{"compound": "CGaNb₂ MAX phase", "space_group": "P6₃/mmc, no. 194", "method": "r2SCAN+D3(BJ)-ATM", "volume [Å³ per atom]": 14}
{"compound": "NbWSe4", "space_group": "P2/m", "method": "BEEF-vdW", "volume [Å³ per atom]": 23}
{"compound": "Fr3HBrCl", "space_group": "C2/m", "method": "PBE0+SOC", "volume [Å³ per atom]": 45}
{"compound": "AuGa₅", "space_group": "P6̄2m, no. 189", "method": "HISS+SOC", "remark": "doubtful: it relaxed to a cell whose proportions differ from the given one's by over 8%", "volume [Å³ per atom]": 18}